Relaxed structures from a DFT study of the aqueous cleavage of the Ge-O bond of Ge(OH)3-OSiH3 (a cluster model of SiGe's oxide) by H3PO4; no further explicit waters

They can include metastable forms and fragments. Learned potentials proposed many of the starting structures.

The reactants' complex (1 Ge, 9 H, 8 O, 1 P and 1 Si atoms, singlet), relaxed in B3LYP-D4 in a continuum of water:
20
pbc="F F F"
O -1.604 0.198 -1.294
Ge -0.161 1.134 -0.848
O 0.487 2.251 -2.041
O -0.739 1.812 0.69
O 1.143 -0.011 -0.479
Si 2.718 -0.213 -1
O -1.483 -0.138 2.468
P -1.365 -1.606 1.898
O -2.263 -1.679 0.6
O 0.138 -1.815 1.443
O -1.764 -2.612 2.893
H -1.547 -0.207 -2.177
H -0.157 2.912 -2.349
H -0.104 2.42 1.106
H 3.501 1.011 -0.714
H 2.733 -0.49 -2.455
H 3.252 -1.365 -0.244
H -1.226 0.606 1.856
H -2.067 -1.018 -0.12
H 0.506 -1.192 0.768

The products' complex (1 Ge, 9 H, 8 O, 1 P and 1 Si atoms, singlet), relaxed in B3LYP-D4 in a continuum of water:
20
pbc="F F F"
O 2.009 0.311 0.159
Ge 1.34 -1.32 0.392
O 2.464 -2.511 1.024
O 0.701 -2.072 -1.064
O -0.033 1.993 -0.381
Si -0.669 2.002 -1.925
O -1.325 1.077 1.691
P -1.396 -0.484 1.719
O 0.073 -1.047 1.632
O -2.084 -0.823 0.327
O -2.091 -0.994 2.913
H 2.768 0.331 -0.449
H 2.913 -2.222 1.836
H 0.147 -1.47 -1.589
H -0.636 0.631 -2.493
H 0.108 2.916 -2.796
H -2.061 2.48 -1.787
H -0.853 1.486 0.895
H 0.809 1.489 -0.235
H -2.185 -1.772 0.132

An intermediate (1 Ge, 9 H, 8 O, 1 P and 1 Si atoms, singlet), relaxed in B3LYP-D4 in a continuum of water:
20
pbc="F F F"
O 0.774 -0.091 -1.422
Ge 0.283 -0.546 0.238
O 1.139 -1.879 1.031
O -0.716 0.569 1.195
O 1.81 0.791 0.947
Si 1.632 2.157 1.954
O -2.808 -2.861 -1.83
P -2.027 -1.634 -1.58
O -2.932 -0.359 -1.248
O -1.159 -1.254 -2.852
O -1.073 -1.688 -0.363
H 1.303 0.722 -1.471
H -0.384 -0.685 -2.601
H -1.663 0.378 1.093
H 3.005 2.682 2.121
H 0.769 3.141 1.277
H 1.071 1.72 3.245
H 1.904 -1.571 1.542
H -3.633 -0.181 -1.898
H 2.705 0.59 0.621

An intermediate (1 Ge, 9 H, 8 O, 1 P and 1 Si atoms, singlet), relaxed in B3LYP-D4 in a continuum of water:
20
pbc="F F F"
O 1.443 0.557 0.479
Ge -0.294 0.052 0.459
O -0.617 -1.531 -0.353
O -1.581 1.273 0.583
O -0.386 -0.538 2.169
Si -1.271 -0.131 3.49
O 0.532 -1.412 -2.733
P 0.831 0.11 -2.535
O 0.801 0.643 -4.001
O 2.292 0.322 -2.006
O -0.156 0.73 -1.585
H 1.869 0.28 1.308
H -0.625 -2.254 0.296
H -1.711 1.735 -0.261
H -2.723 -0.351 3.264
H -0.825 -0.996 4.611
H -1.063 1.29 3.869
H 0.078 -1.754 -1.905
H 1.149 1.543 -4.143
H 2.258 0.432 -1.007
